Calculated properties

Q: What does transition-state theory on PBEsol with r2SCAN+rVV10's prefactor give for a single Al adatom on Pt(100) (remark: the same calculation in r2SCAN+rVV10 missed its lab check on barriers)?
A: The per-path rate constant for hopping in the lowest-barrier direction at 25 °C is 1.9e-10 s⁻¹, the per-path rate constant for hopping in the lowest-barrier direction at 100 °C is 6.7e-06 s⁻¹, the per-path rate constant for hopping in the lowest-barrier direction at 250 °C is 1.0 s⁻¹ and the per-path rate constant for hopping in the lowest-barrier direction at 400 °C is 780 s⁻¹.

Task: estimate the transition-state theory on HSE06//r2SCAN+rVV10 with r2SCAN+rVV10's prefactor result for a single F adatom on bare wurtzite ZnO(10-10) (remark: the same calculation in r2SCAN+rVV10 missed its lab check on barriers; the program warned about an electronic state).
Answer: per-path rate constant for hopping in the lowest-barrier direction at 25 °C 2e+06 s⁻¹, per-path rate constant for hopping in the lowest-barrier direction at 100 °C 4.3e+07 s⁻¹, per-path rate constant for hopping in the lowest-barrier direction at 250 °C 1.4e+09 s⁻¹ and per-path rate constant for hopping in the lowest-barrier direction at 400 °C 9.9e+09 s⁻¹

Q: What does transition-state theory on r2SCAN+rVV10 give for a single gold adatom on the (111) surface of TiN with a full monolayer of fluorine where the next nitrogen layer would be (remark: this method missed its lab check on barriers; the adatom is metastable, as it's lower once it enters or rearranges the surface; a lower route may have been missed; an idealized termination)?
A: The per-path rate constant for hopping in the lowest-barrier direction at 25 °C is 2e+09 s⁻¹, the per-path rate constant for hopping in the lowest-barrier direction at 100 °C is 7.2e+09 s⁻¹ and the per-path rate constant for hopping in the lowest-barrier direction at 250 °C is 3.1e+10 s⁻¹.

Task: estimate the transition-state theory on r2SCAN+rVV10 result for a H adatom on Mo(211) (remark: this method missed its lab check on barriers; the slab's magnetism may be an artefact).
Answer: per-path rate constant for hopping in the lowest-barrier direction at 25 °C 3.5e+06 s⁻¹, per-path rate constant for hopping in the lowest-barrier direction at 100 °C 7.3e+07 s⁻¹, per-path rate constant for hopping in the lowest-barrier direction at 250 °C 2.4e+09 s⁻¹ and per-path rate constant for hopping in the lowest-barrier direction at 400 °C 1.7e+10 s⁻¹

Q: What does transition-state theory on PBEsol give for an individual zinc adatom on the surface of monolayer 1T-HfS2 (remark: the same calculation in r2SCAN+rVV10 missed its lab check on barriers; the prefactor is assumed, and may be tenfold off; only a scale, as the barrier is under 3 kT)?
A: The per-path rate constant for hopping in the lowest-barrier direction at 250 °C is 7e+11 s⁻¹ and the per-path rate constant for hopping in the lowest-barrier direction at 400 °C is 1.7e+12 s⁻¹.

Task: estimate the transition-state theory on r2SCAN+rVV10 with RPBE's prefactor result for a Re adatom on Ni(100) (remark: this method missed its lab check on barriers; the adatom is metastable, as it's lower once it enters or rearranges the surface).
Answer: per-path rate constant for hopping in the lowest-barrier direction at 25 °C 6.4e-05 s⁻¹, per-path rate constant for hopping in the lowest-barrier direction at 100 °C 0.15 s⁻¹, per-path rate constant for hopping in the lowest-barrier direction at 250 °C 1100 s⁻¹ and per-path rate constant for hopping in the lowest-barrier direction at 400 °C 150000 s⁻¹

Task: estimate the transition-state theory on r2SCAN+rVV10 result for a Mn adatom on Nb(100) (remark: this method missed its lab check on barriers; functionals disagree on its spin).
Answer: per-path rate constant for hopping in the lowest-barrier direction at 25 °C 0.010 s⁻¹, per-path rate constant for hopping in the lowest-barrier direction at 100 °C 8.5 s⁻¹, per-path rate constant for hopping in the lowest-barrier direction at 250 °C 18000 s⁻¹ and per-path rate constant for hopping in the lowest-barrier direction at 400 °C 1.3e+06 s⁻¹

Task: estimate the transition-state theory on PBEsol result for a S adatom on Ti(0001) (remark: the same calculation in r2SCAN+rVV10 missed its lab check on barriers; the program warned about an electronic state; the prefactor is assumed, and may be tenfold off).
Answer: per-path rate constant for hopping in the lowest-barrier direction at 25 °C 4.7e+08 s⁻¹, per-path rate constant for hopping in the lowest-barrier direction at 100 °C 3.9e+09 s⁻¹, per-path rate constant for hopping in the lowest-barrier direction at 250 °C 4.9e+10 s⁻¹ and per-path rate constant for hopping in the lowest-barrier direction at 400 °C 2.1e+11 s⁻¹

Task: estimate the transition-state theory on RPBE with r2SCAN+rVV10's prefactor result for a Ge adatom on Os(0001) (remark: the same calculation in r2SCAN+rVV10 missed its lab check on barriers).
Answer: per-path rate constant for hopping in the lowest-barrier direction at 25 °C 5.6e+08 s⁻¹, per-path rate constant for hopping in the lowest-barrier direction at 100 °C 3.2e+09 s⁻¹, per-path rate constant for hopping in the lowest-barrier direction at 250 °C 2.3e+10 s⁻¹ and per-path rate constant for hopping in the lowest-barrier direction at 400 °C 6.7e+10 s⁻¹

Task: estimate the transition-state theory on rev-vdW-DF2 with r2SCAN+rVV10's prefactor result for a lone Cr adatom on Cl/Si(111) with every first-layer Si atom bearing one Cl (remark: the same calculation in r2SCAN+rVV10 missed its lab check on barriers; the adatom is metastable, as it's lower once it enters or rearranges the surface; only a scale, as the barrier is under 3 kT).
Answer: per-path rate constant for hopping in the lowest-barrier direction at 250 °C 3.6e+11 s⁻¹ and per-path rate constant for hopping in the lowest-barrier direction at 400 °C 6.2e+11 s⁻¹

Q: What does transition-state theory on RPBE with r2SCAN+rVV10's prefactor give for Ti/Cu(110) (single adatom, 3% biaxial tensile strain) (remark: not checked against measurements; the adatom is metastable, as it's lower once it enters or rearranges the surface)?
A: The per-path rate constant for hopping in the lowest-barrier direction at 25 °C is 7.5e+09 s⁻¹, the per-path rate constant for hopping in the lowest-barrier direction at 100 °C is 2.4e+10 s⁻¹ and the per-path rate constant for hopping in the lowest-barrier direction at 250 °C is 9.1e+10 s⁻¹.

Q: What does transition-state theory on HSE06//r2SCAN+rVV10 give for an individual tungsten adatom on the surface of monolayer 1T-HfSe2 (remark: the same calculation in r2SCAN+rVV10 missed its lab check on barriers; the prefactor is assumed, and may be tenfold off)?
A: The per-path rate constant for hopping in the lowest-barrier direction at 25 °C is 4.2e-08 s⁻¹, the per-path rate constant for hopping in the lowest-barrier direction at 100 °C is 0.00060 s⁻¹, the per-path rate constant for hopping in the lowest-barrier direction at 250 °C is 35 s⁻¹ and the per-path rate constant for hopping in the lowest-barrier direction at 400 °C is 16000 s⁻¹.